DFT results

Within HSE12s+SOC, Ti3WPd2 (Cmmm) (at 4.5 GPa) is found to have a mean density of states in a window of roughly ±0.2 eV centred on E_F of 0.722 states/eV per atom.
Ba3CoN2O (P4/mmm) was studied in LDA+U, where its mean density of states in a window of roughly ±0.2 eV centred on E_F equals 0.116 states/eV per atom, its degree of spin polarisation around E_F equals 62.93 % and its max. atomic spin moment m_s equals 2.265 μB.
Within optPBE-vdW, AlSc3Si2 (Immm, orthorhombic) (+2.25% shear deformation between [100] and [010]) is found to have a mean density of states in a window of roughly ±0.2 eV centred on E_F of 0.613 states/eV per atom, a strain energy of 2.901 meV atom⁻¹ and a shear stress τ of 2.176 GPa.
YAl5 (P4/mmm, tetragonal) was studied in r²SCAN+SOC (remark: doubtful), where its mean density of states in a window of roughly ±0.2 eV centred on E_F equals 0.415 states/eV per atom.
titanium monoarsenide (TiAs) (P-6m2, hexagonal) was studied in DFT-LDA, where its mean density of states in a window of roughly ±0.2 eV centred on E_F equals 1.006 states/eV per atom, its average v_F equals 2.190 10⁵ m/s, its degree of spin polarisation around E_F equals -8.23 % and its max. atomic spin moment m_s equals 0.423 μB.
Within HSEsol, TaW2Ti (Imm2) is found to have a mean density of states in a window of roughly ±0.2 eV centred on E_F of 0.684 states/eV per atom and an average v_F of 5.098 10⁵ m/s.
WV2TiN4 (P3m1, trigonal) was studied in HSE06 hybrid DFT, where its mean density of states in a window of roughly ±0.2 eV centred on E_F equals 0.176 states/eV per atom.
Within vdW-DF-cx, BiAg3Se4 (I-42m, tetragonal) is found to have a mean density of states in a window of roughly ±0.2 eV centred on E_F of 0.664 states/eV per atom.
Within HISS, AuSr2 (I4/mcm, tetragonal) is found to have a mean density of states in a window of roughly ±0.2 eV centred on E_F of 0.661 states/eV per atom.
Within rev-vdW-DF2, HfSc2Te4 (Cmmm, orthorhombic) (+2% (001) biaxial strain) is found to have a mean density of states in a window of roughly ±0.2 eV centred on E_F of 0.628 states/eV per atom, a strain energy of 7.616 meV atom⁻¹ and an average in-plane stress (tensile positive) of 2.066 GPa.
Within DFT (PBEsol), WV2C2 (R3m, rhombohedral) is found to have a mean density of states in a window of roughly ±0.2 eV centred on E_F of 0.661 states/eV per atom, a G_H of 147.8 GPa, a VRH-averaged elastic modulus E of 380.3 GPa, a second-order elastic constant C11 of 517.8 GPa, a second-order elastic constant C12 of 136.6 GPa and a second-order elastic constant C13 of 225.4 GPa.
Within DFT (PBEsol), Al2PdCuTi2 (C2/m, monoclinic) (keeping the Zr2CuPdAl2 lattice) is found to have a mean density of states in a window of roughly ±0.2 eV centred on E_F of 0.871 states/eV per atom, a degree of spin polarisation around E_F of -1.50 % and a max. atomic spin moment m_s of 0.911 μB.
palladium (Pd) (-0.8% [111] uniaxial strain) was studied in r2SCAN meta-GGA, where its mean density of states in a window of roughly ±0.2 eV centred on E_F equals 2.131 states/eV per atom, its average v_F equals 2.954 10⁵ m/s, its direction-averaged Drude plasma frequency equals 7.365 eV, its basal-plane Drude plasma energy ħω_p equals 7.285 eV, its bare c-axis plasma frequency ω_p,c equals 7.523 eV and its mean ρ_0 × λ over crystal directions equals 4.466 10⁻¹⁶ Ω m². Experimentally, unstrained Pd (Fm-3m) has a plasma energy of 5.67 eV (from infrared Drude fit, optical), a plasma energy of 6.5 eV (crystalline, Drude fit) and a plasma energy of 6.5 eV (crystalline, Drude range up to 0.16 eV, damping 0.16 eV, optical).
Ag5Ni (Cmmm, orthorhombic) was studied in HSE06 hybrid DFT, where its mean density of states in a window of roughly ±0.2 eV centred on E_F equals 0.285 states/eV per atom.
Within HSE12s, Zr4RuRh (P4/mmm) is found to have a mean density of states in a window of roughly ±0.2 eV centred on E_F of 0.594 states/eV per atom.
CoFeVGe (F-43m, cubic) was studied in PBEsol+SOC, where its mean density of states in a window of roughly ±0.2 eV centred on E_F equals 0.534 states/eV per atom, its max. atomic spin moment m_s equals 1.032 μB and its maximum on-site orbital magnetic moment (absolute value) equals 0.027 μB.